First-principles data

## a regular As-As bond near the interface of Al2O3 on As-terminated In0.5Ga0.5As(001), 1.2 Å into the In0.5Ga0.5As from interface 1, the upper As-terminated (001) face of In0.5Ga0.5As against Al2O3, at a site bonded to 1 As + 1 Ga + 1 In
TASK results
remark: one site in one model; one charge is only metastable; the same calculation in HSE06 missed its lab check
ε(+2/+1) − E_VBM, In0.5Ga0.5As: -0.32 eV
ε(+1/0) − E_VBM, In0.5Ga0.5As: -0.20 eV